DFT results

Task: estimate the r²SCAN+rVV10 result for the reaction N-ZrCl2(NH2)* + NH3 → N-ZrCl(NH2)2* + HCl (co-reactant's ligand exchange; following N-H* + ZrCl4 → N-ZrCl3* + HCl and then N-ZrCl3* + NH3 → N-ZrCl2(NH2)* + HCl; the grafted Zr is bonded to one N and three NH2 of the surface) on NH₂/NH-terminated β-Si₃N₄(0001) (6.0 and 6.0 nm⁻², respectively) (in-plane supercell area of 1.50 nm²).
Answer: post-reaction bond distance R(Zr-N) of the newly formed bond 2.09 Å